Formula  Symmetry  Theory  Remark  Highest Γ-point phonon frequency [1/cm]
Ta3Mo5  Amm2, No. 38  PBEsol  without LO-TO splitting  254